Si(110) covered with hydrogen except at the reacting site, band of the Ge-Si stretch of SiH3 bonded to Ge (one mode per cell) at the reacting site after the step SiH4(g) → SiH3* + H* (at two bonded surface atoms (bare Ge and bare Ge)), in-plane cell area of 1.3 nm² by DFT (PBEsol) (remark: not checked against measurements; the product may have lower forms) => absolute IR intensity A per cell (E-field perpendicular to the surface) 0.0 km/mol
C (Fd-3m), nitrogen-vacancy (NV) center (Va_C–N_C), most stable configuration on the diffusion path by HSE06 hybrid DFT (remark: a rival form or path lies close; the same calculation in r2SCAN missed its lab check) => relaxation volume in charge state -1 with the Fermi level at the valence band maximum -0.1 Å^3, relaxation volume at charge -1, Fermi level at the bottom of the conduction band -0.9 Å^3
(22-43)[1-100] STGB in hcp Zr by r2SCAN meta-GGA (remark: not checked against measurements; r2SCAN puts another bulk phase lower; may depend on the cell's size; the boundary is a wide layer) => separation energy per unit area with respect to the crystal's relaxed free surfaces 3.10 J/m2
Br at the Σ5 (310)[001] symmetric tilt grain boundary in fcc Cu, substituting for Cu 2.1 Å from the boundary plane, one solute atom per 0.81 nm² by r2SCAN meta-GGA (remark: this method missed its lab check) => segregation energy relative to a substitutional site in bulk Cu (negative = favorable segregation) -0.65 eV
freestanding (001)-oriented monoclinic ZrO2 (P21/c) thin film with a thickness of 6 cation layers, (2×1) surface supercell, unpassivated, 1 Be_Zr + 1 V_O per 54 Å², dopants in the top cation layer by r2SCAN+rVV10 (remark: this method missed its lab check; the doped film is only metastable with the dopants in the middle) => Be segregation energy relative to the film center, negative when favorable -1.868 eV per Be
dissociation of adsorbed N2O to adsorbed NO and N on Mo(110) with 2.3 preadsorbed acetylacetonate ligands per nm², 1.75 nm² cell, acac: acetylacetonate by r2SCAN+rVV10//rev-vdW-DF2 (remark: the same calculation in rev-vdW-DF2 missed its lab check on clean surfaces' barriers; the layer has a lower arrangement that the search missed; the barrier may be too high, as the path starts above the reactants' lowest state; the layer rearranges into a higher form than its reference, and a lower one may exist) => activation barrier for the back reaction starting from separately adsorbed products 2.96 eV, apparent activation energy relative to the gas-phase reactant -2.24 eV
gaseous SiMe2F(NHSiMe3), name: fluorodimethyl(trimethylsilylamino)silane by binary-encounter-Bethe (BEB) theory on G0W0 levels//ωB97X-D3(BJ) (remark: this method missed its lab check) => total electron ionization (EI) cross-section maximum 25.4 Å²
Mo3Al (Pm-3n), Nb on Al's site by PBEsol on r2SCAN geometries (remark: not checked against measurements) => heat of solution of niobium (references: bulk Nb and bulk Al) 1.67 eV
RuAl (Pm-3m), chromium replacing ruthenium at the fault corresponding to the peak of the [001](110) GSFE curve by RPBE on r2SCAN geometries (remark: not checked against measurements; the straight path's top, though a path that relaxes sideways is lower) => segregation energy E_seg on the site near the fault with the lowest r2SCAN energy, which this method does not place lowest, negative when bound -0.053 eV
alpha-Al2O3 (R-3c), Al-site Ta, M_tot = 1 μ_B at q = -3, M_tot = 0 μ_B at q = -4, metastable state at q = -3 by r2SCAN meta-GGA (remark: one charge is never the lowest (negative U); an unsure charge correction; such barriers missed their lab check, and real ones can be far lower) => classical electron capture barrier at charge -3 from the configuration coordinate diagram 0.03 eV, electron capture barrier from Marcus theory (initial charge state -3) 0.03 eV
TiAl3 (I4/mmm), Nb diffusion by exchange with a vacancy, starting from Nb_Al + V_Al, lowest-energy pair with Nb moved to the Ti site by optB86b-vdW on r2SCAN geometries (remark: not checked against measurements; activation energies built on it missed their lab check) => migration barrier within the (001) plane 1.43 eV, E_m (3D), upper bound 1.92 eV, peak energy of the highest impurity–vacancy exchange step, measured from the most strongly bound impurity–vacancy pair 1.43 eV
N-incorporated SiO2 on Si(001), Si dangling bond (backed by three O) with added Cl (charge 0; 5.7 Å into the amorphous SiO2 from the interface; nearest its centre are Cl at 1.0 Å, Si at 1.0 Å and O at 2.1 Å) in a stack by PBEsol on HSE06 geometries (remark: atoms' shifts narrowly missed their lab check; one small model of the interface) => defect-induced initial-state Si 2p core-level shift for one atom 3.8 Å from the defect center -0.10 eV, defect-induced initial-state O 1s core-level shift for one atom 3.8 Å from the defect center 0.03 eV, defect-induced initial-state O 1s core-level shift for one atom 4.1 Å from the defect center 0.07 eV
wet-etch step in which H3PO4 in water breaks the Si-O bond of the SiO2 cluster model Si(OH)3-OSi(OH)3, 4 additional explicit water molecules, 1 M etchant, associative mechanism by ωB97M-V/SMD//B3LYP-D4 (remark: this method missed its lab check; the change with temperature is unreliable) => ΔG‡ at 80 °C (maximum rise in G from the reactants or any prior minimum) 88.4 kJ mol⁻¹, log10 of the per-bond transition state theory rate in s⁻¹ at 80 °C in 1 M etchant -0.2, ΔG‡ at 160 °C (maximum rise in G from the reactants or any prior minimum) 108.0 kJ mol⁻¹, log10 of the per-bond transition state theory rate in s⁻¹ at 160 °C in 1 M etchant -0.1
(0001) surface of β-Si3N4 with NH2 and NH coverages of 6.0 and 6.0 nm⁻², C atom (in a molecule with no bond to the surface; bonded to 2 H, N and C; one of 4 alike) of intact adsorbed Zr(NEtMe)4, adsorbed at an areal density of 0.67/nm² by PBEsol ΔSCF on r2SCAN+rVV10 geometries (remark: not checked against measurements) => C 1s XPS binding-energy shift from gaseous TEMAZ C bonded to 2 H, N and C -0.62 eV
gaseous CrO2Br, name: bromodioxochromium by B2GP-PLYP-D3(BJ)//ωB97X-D3(BJ) (remark: not checked against measurements; spin-contaminated; this method's vertical and adiabatic electronic energies are in an impossible order, so at least one is poor) => electron affinity (adiabatic) 3.03 eV
zinc-blende GaAs, vacancy–As defect pair (Va_Ga–As_Ga), charge -2, spin 1/2, about Cs symmetry, nucleus: As with 3 Ga at 2.46 Å and 1 As at 2.58 Å, with the most spin by PBEsol on HSE06 geometries (remark: the isotropic part lacks core polarization; in a test radical the isotropic part was over 25% off the all-electron value) => ⁷⁵As isotropic hyperfine coupling constant a_iso 208 MHz, ⁷⁵As anisotropic HFCC (A∥ − A_iso)/2 44.8 MHz